Calculated properties

Q: What does DFT (r2SCAN) give for Hf4RhCu in P4/mmm?
A: The nearest-neighbour bond length d(Hf–Rh) is 2.81 Å and the nearest-neighbour bond length d(Hf–Cu) is 2.84 Å.

Q: What does r2SCAN+rVV10 give for KGeTe3 in P-1?
A: The nearest-neighbour bond length d(Ge–Te) is 2.54 Å and the nearest-neighbour bond length d(K–Te) is 3.50 Å.

Q: What does DFT (r2SCAN) give for Sc8Rh2Al intermetallic in Imm2, #44?
A: The nearest-neighbour bond length d(Sc–Rh) is 2.61 Å and the nearest-neighbour bond length d(Sc–Al) is 2.77 Å.

Task: estimate the DFT (r2SCAN) result for BaMgIn6 in P4/mmm.
Answer: distance between nearest indium atoms 2.81 Å, nearest-neighbour bond length d(Mg–In) 2.99 Å and nearest-neighbour bond length d(Ba–In) 3.84 Å

Q: What does DFT (r2SCAN) give for Zr2NS in P63/mmc, #194?
A: The nearest-neighbour bond length d(Zr–N) is 2.28 Å and the nearest-neighbour bond length d(Zr–S) is 2.68 Å.

Q: What does DFT (r2SCAN) give for sodium magnesium neptunium nitride (Na4MgNp3N8) in R-3m, #166?
A: The nearest-neighbour bond length d(Np–N) is 2.15 Å, the nearest-neighbour bond length d(Mg–N) is 2.34 Å and the nearest-neighbour bond length d(Na–N) is 2.53 Å.

Q: What does r2SCAN+rVV10 give for Rb3InTh2Te6 in C2/m?
A: The nearest-neighbour bond length d(Th–Te) is 2.97 Å, the nearest-neighbour bond length d(In–Te) is 3.35 Å and the nearest-neighbour bond length d(Rb–Te) is 3.56 Å.

Q: What does DFT (r2SCAN) give for AuAgCuMg3Y3 in P-6, #174?
A: The nearest-neighbour bond length d(Mg–Cu) is 2.72 Å, the nearest-neighbour bond length d(Mg–Au) is 2.95 Å, the nearest-neighbour bond length d(Mg–Ag) is 2.96 Å and the nearest-neighbour bond length d(Y–Au) is 3.03 Å.

Task: estimate the DFT (r2SCAN) result for zinc gallium oxide (ZnGa5O8) in F-43m, #216.
Answer: nearest-neighbour bond length d(Ga–O) 1.97 Å and nearest-neighbour bond length d(Zn–O) 1.99 Å

Task: estimate the r2SCAN+rVV10 result for sodium lithium technetium bromide (NaLiTcBr6) in P-31c, #163.
Answer: nearest-neighbour bond length d(Tc–Br) 2.52 Å, nearest-neighbour bond length d(Li–Br) 2.67 Å and nearest-neighbour bond length d(Na–Br) 2.92 Å

Task: estimate the r2SCAN+rVV10 result for lanthanum hafnium antimonide (LaHfSb) in I4/mmm, #139.
Answer: nearest-neighbour bond length d(Hf–Sb) 3.02 Å and nearest-neighbour bond length d(La–Sb) 3.24 Å

Q: What does DFT (r2SCAN) give for titanium vanadium gallium carbide (Ti3VGa2C2) in P3m1, #156?
A: The nearest-neighbour bond length d(V–C) is 2.04 Å, the nearest-neighbour bond length d(Ti–C) is 2.09 Å, the nearest-neighbour bond length d(V–Ga) is 2.72 Å and the nearest-neighbour bond length d(Ti–Ga) is 2.80 Å.

Task: estimate the DFT (r2SCAN) result for Li4AgAl intermetallic in Immm, #71.
Answer: distance between nearest lithium atoms 2.62 Å and nearest-neighbour bond length d(Ag–Al) 2.65 Å

Q: What does DFT (r2SCAN) give for Sr3Cu4 intermetallic in Cmcm, #63?
A: The distance between nearest copper atoms is 2.50 Å and the nearest-neighbour bond length d(Sr–Cu) is 3.02 Å.

Q: What does r2SCAN+rVV10 give for Rb2PbSnCl6 in P21/c?
A: The nearest-neighbour bond length d(Sn–Cl) is 2.80 Å, the nearest-neighbour bond length d(Pb–Cl) is 2.85 Å and the nearest-neighbour bond length d(Rb–Cl) is 3.26 Å.

Task: estimate the r2SCAN+U result for FeDyO3 orthoferrite.
Answer: nearest-neighbour bond length d(Fe–O) 2.00 Å and nearest-neighbour bond length d(Dy–O) 2.23 Å

Task: estimate the r2SCAN+rVV10 result for thallium cerium silver sulfide (TlCeAgS3) in Cmcm, #63.
Answer: nearest-neighbour bond length d(Ag–S) 2.47 Å, nearest-neighbour bond length d(Ce–S) 2.74 Å and nearest-neighbour bond length d(Tl–S) 3.12 Å

Task: estimate the DFT (r2SCAN) result for hafnium tantalum carbide (HfTa5C4) in C2/m, #12.
Answer: nearest-neighbour bond length d(Ta–C) 2.18 Å and nearest-neighbour bond length d(Hf–C) 2.25 Å

Task: estimate the DFT (r2SCAN) result for Zr2RhGa2 intermetallic in P4/mbm, #127.
Answer: distance between nearest gallium atoms 2.50 Å, nearest-neighbour bond length d(Rh–Ga) 2.58 Å and nearest-neighbour bond length d(Zr–Ga) 2.71 Å

Task: estimate the DFT (r2SCAN) result for CuZn2Ga8 in P4/mmm.
Answer: nearest-neighbour bond length d(Cu–Ga) 2.52 Å, distance between nearest gallium atoms 2.82 Å and nearest-neighbour bond length d(Zn–Ga) 2.83 Å

Task: estimate the DFT (r2SCAN) result for CrMnPt6 intermetallic in P4/mmm, #123.
Answer: nearest-neighbour bond length d(Cr–Pt) 2.75 Å, distance between nearest platinum atoms 2.75 Å and nearest-neighbour bond length d(Mn–Pt) 2.76 Å

Q: What does DFT (r2SCAN) give for Mg12Ga6Al intermetallic in R-3, #148?
A: The nearest-neighbour bond length d(Mg–Ga) is 2.89 Å and the nearest-neighbour bond length d(Mg–Al) is 3.06 Å.

Q: What does r2SCAN+rVV10 give for CaAl2Br8 in C2/c?
A: The nearest-neighbour bond length d(Al–Br) is 2.26 Å and the nearest-neighbour bond length d(Ca–Br) is 2.89 Å.

Task: estimate the DFT (r2SCAN) result for CuCd2As2O8 in P-1, #2.
Answer: nearest-neighbour bond length d(As–O) 1.67 Å, nearest-neighbour bond length d(Cu–O) 1.92 Å and nearest-neighbour bond length d(Cd–O) 2.25 Å